Formula; Space group; Functional; Remark; Energy of formation [eV/atom]
ordered Ba0.2Sr0.4Ca0.4Te; C2/m; MACE-MPA-0 (machine-learned potential); -; -1.7
Ga2Ru2YC; P4/mmm; PBEsol; -; -0.4
In3AsS3; Cm; optB86b-vdW; doubtful: it includes the strain energy of another functional's geometry; -0.5
ZrPbAg2S2Se2; C2; WC; doubtful: it includes the strain energy of another functional's geometry; -0.6
PbRb4P2; R-3m; PBEsol; -; -0.1
AgBTe2; C2/m; r2SCAN; -; 0.1
InAgRb2Br4; P2/m; PBEsol; -; -1.1
NbTa2N3; Cm; PET-OMAD-S (machine-learned potential); -; -1.4
Pt7PdZr; Fmm2; PET-OMat-S (machine-learned potential); -; -0.5
GeSi5C6; P31m; PBEsol; -; -0.2
ZnAu2SiTe4; I-42m; vdW-DF3-opt2; -; 0.0
IrTa2; I4/mmm; LDA; -; -0.3
Hf4CN3; I4/mmm; PET-OMat-S (machine-learned potential); -; -1.6
Pt2SnS2Te3Se; Cm; rVV10; -; -0.4
VMgGe; P4/nmm; SevenNet-l3i5 (machine-learned potential); -; -0.2
NiAl4Ge; P4/mmm; RPA@r2SCAN; -; -0.3